Computed values

According to r2SCAN+D3(BJ)-ATM, HfNbCN (space group No. 99) has a ΔH_f of -1.26 eV atom⁻¹. According to DFT (r2SCAN), La4Se7S (space group P1) has a ΔH_f of -2.05 eV atom⁻¹. According to DFT-PBEsol, anti-K2NiF4-type K4OBr2 has a ΔH_f of -1.53 eV atom⁻¹. At the optB88-vdW level, an ultrathin sheet of ZrSnSe4 (space group No. 31) (1-layer) shows a ΔH_f of -0.72 eV atom⁻¹. At the WC level, Fe5Si (space group No. 164) (remark: doubtful: it includes the strain energy of another functional's geometry) shows a ΔH_f of -0.23 eV atom⁻¹. According to DFT (r2SCAN), Co2Ni3Cu2 (space group No. 107) has a ΔH_f of 0.02 eV atom⁻¹. According to SCAN+rVV10, Ta5W4Ru (space group No. 123) (remark: doubtful: it includes the strain energy of another functional's geometry) has a ΔH_f of -0.20 eV atom⁻¹. At the r2SCAN+rVV10 level, Au2Ag3 (space group No. 71) (remark: doubtful: it includes the strain energy of another functional's geometry) shows a ΔH_f of -0.07 eV atom⁻¹. At the DFT (r2SCAN) level, Hf2TiIrO8 (space group Cmm2) shows a ΔH_f of -2.86 eV atom⁻¹. At the hybrid DFT (HSE06) level, FeNi5W2 (space group No. 139) (remark: doubtful: it includes the strain energy of another functional's geometry) shows a ΔH_f of 0.43 eV atom⁻¹. According to BEEF-vdW, La2AsBi (space group No. 166) (remark: doubtful: it includes the strain energy of another functional's geometry) has a ΔH_f of -1.27 eV atom⁻¹. At the PET-OMAD-S (machine-learned potential) level, Ba3SrCa4Bi4S2 (space group No. 38) shows a ΔH_f of -1.33 eV atom⁻¹. According to rev-vdW-DF2, TiMo3Se2Te6 (space group No. 156) has a ΔH_f of -0.44 eV atom⁻¹. At the PET-MAD-S 1.6 (machine-learned potential) level, Li3AcBi2 (space group No. 164) shows a ΔH_f of -0.84 eV atom⁻¹. At the r2SCAN+rVV10 level, Fe2CoGe (space group F-43m) shows a ΔH_f of -0.12 eV atom⁻¹. According to SevenNet-0 (machine-learned potential), SrLa2Mg3Pd6Hg3 (space group F222) has a ΔH_f of -0.63 eV atom⁻¹. At the DFT (LDA) level, Ni2AsPO8 (space group No. 44) (remark: doubtful: it includes the strain energy of another functional's geometry) shows a ΔH_f of -1.47 eV atom⁻¹. At the PET-MAD-S 1.6 (machine-learned potential) level, Ba2SnP2 (space group No. 14) shows a ΔH_f of -1.00 eV atom⁻¹. According to DFT (LDA), SrIrO4 (space group No. 15) (remark: doubtful: it includes the strain energy of another functional's geometry) has a ΔH_f of -1.85 eV atom⁻¹. At the PET-OMat-S (machine-learned potential) level, RuCo4Cu4 (space group No. 139) shows a ΔH_f of 0.19 eV atom⁻¹. According to SCAN+rVV10, SrPtWO6 (space group No. 149) (remark: doubtful: it includes the strain energy of another functional's geometry) has a ΔH_f of -2.09 eV atom⁻¹. According to PET-OMAD-S (machine-learned potential), trigonal potassium hexahydridosilicate has a ΔH_f of -0.20 eV atom⁻¹. According to vdW-DF2, Pt2NiCu5 (space group No. 115) (remark: doubtful: it includes the strain energy of another functional's geometry) has a ΔH_f of 0.00 eV atom⁻¹. According to rMS-RPBEl, Ca2MgHf9N3 (space group No. 164) (remark: doubtful: it includes the strain energy of another functional's geometry) has a ΔH_f of -0.34 eV atom⁻¹. According to DFT (r2SCAN), SrPb3Sb2O (space group No. 44) has a ΔH_f of -0.73 eV atom⁻¹. At the DFT (LDA) level, an ultrathin sheet of LaH2Cl (space group No. 166) (1-layer) (remark: doubtful: it includes the strain energy of another functional's geometry) shows a ΔH_f of -1.37 eV atom⁻¹. According to DFT (r2SCAN), La4PtNiPd2 (space group No. 25) has a ΔH_f of -0.81 eV atom⁻¹. According to DFT (r2SCAN), Hf2AlSi2 (space group No. 71) has a ΔH_f of -0.67 eV atom⁻¹. According to DFT-PBEsol, Ca3Pd4Sn2 (space group No. 12) has a ΔH_f of -0.75 eV atom⁻¹. At the DFT-PBEsol level, Co4FePtNi12 (space group P-1) shows a ΔH_f of -0.02 eV atom⁻¹. At the MACE-MPA-0+D3(BJ) (machine-learned potential) level, Cd2Zn6SeSTe6 (space group Cm) shows a ΔH_f of -0.45 eV atom⁻¹. At the hybrid DFT (HSE06) level, KAcCl4 (space group P4/mmm) shows a ΔH_f of -2.52 eV atom⁻¹.